At the PBE0@PBE level, the (010) surface of SiO2 [Cc] (13.2 Å film) shows a conduction band minimum below the vacuum level of 4.00 eV. In the lab, SiO2 (amorphous) shows an electron affinity of 0.9 eV (300 K, approximate).
At the DFT (LDA) level, the (101) surface of MgTaNbO6 [P-421m] (8.4 Å film) shows a conduction band minimum below the vacuum level of 5.23 eV.